- monoclinic lanthanum phosphate, H_{i}^0 defect, supercell of 24 atoms: LDA (remark: doubtful: the run may have ended in a false, metastable or unconverged electronic or spin state) net spin moment of the cell 0.000 μB, largest spin moment on one atom 0.000 μB
- RbCrSe2 in R3m, Cu_{i}^0 defect, supercell of 28 atoms: optB88-vdW+U net spin moment of the cell 22 μB, largest spin moment on one atom 3.496 μB
- ordered Ga0.25Al0.75As in Cm, Ge_{Ga} defect (site 1 of 2), 1 out of 4: r²SCAN (remark: doubtful: the moment doesn't fit the electron count, so bands are partly filled on this k-mesh) net spin moment of the cell 0.776 μB, largest spin moment on one atom 0.116 μB
- ordered In0.5Al0.5P0.5Sb0.5 in Pmm2, Cd_{In} defect (site 3 of 3), 1 out of 6: r2SCAN+rVV10 (remark: doubtful) net spin moment of the cell 0.314 μB, largest spin moment on one atom 0.056 μB
- LiCd2InTe4 in I-42m, Si substituting for In, 1 in 4: r²SCAN (remark: doubtful: the moment doesn't fit the electron count, so bands are partly filled on this k-mesh) net spin moment of the cell 0.502 μB, largest spin moment on one atom 0.090 μB
- Ba6S5Te in C2/m, neutral Ba vacancy (site 2 of 2), 36-atom cell: r²SCAN net spin moment of the cell 1.935 μB
- Ge7Si9 in Cm, neutral Si vacancy (site 1 of 9), 48-atom cell: HSE06 (remark: doubtful: the moment doesn't fit the electron count, so bands are partly filled on this k-mesh) net spin moment of the cell 1 μB, largest spin moment on one atom 0.223 μB
- 8H-cadmium iodide in P3m1, Te_{I} defect (site 2 of 8), 1 out of 24: SCAN+rVV10 net spin moment of the cell 1 μB, largest spin moment on one atom 0.383 μB
- scheelite-type calcium tungstate, Y_{Ca} defect, doped with 25% yttrium: LDA (remark: doubtful: the moment doesn't fit the electron count, so bands are partly filled on this k-mesh) net spin moment of the cell 0.822 μB, largest spin moment on one atom 0.228 μB
- MoNi7 in Fm-3m, Pb_{Mo} defect, 1 out of 4: r²SCAN (remark: doubtful: two programs disagree under PBEsol) net spin moment of the cell 9.448 μB
- orthorhombic magnesium germanium nitride, Bi_{Mg} defect, doped with 12.5% bismuth: r²SCAN net spin moment of the cell 1 μB, largest spin moment on one atom 0.190 μB
- wolframite-type scandium tantalate, Pd_{Sc} defect, 1 out of 4: r²SCAN net spin moment of the cell 1 μB, largest spin moment on one atom 0.640 μB